the study of doping limits (r²SCAN+rVV10, against HSE06's band edges) run on monoclinic Cu9 Sc5 Se12 (Cm) finished: p-type doping limit above the valence-band top = -0.32 eV, n-type doping limit below the conduction-band bottom = 1.10 eV
the study of doping limits (r²SCAN, against HSE06's band edges) run on orthorhombic Cu1 K1 O1 (Cmcm) finished: p-type doping limit above the valence-band top = -0.71 eV, n-type doping limit below the conduction-band bottom = 0.32 eV
the study of doping limits (r²SCAN+rVV10, against HSE06's band edges) run on In7GaSe8 (R3m) finished: p-type doping limit above the valence-band top = -0.43 eV
the study of doping limits (r²SCAN+rVV10, against HSE06's band edges) run on KNbS2 (P63/mmc) finished: p-type doping limit above the valence-band top = -3.03 eV, n-type doping limit below the conduction-band bottom = 1.39 eV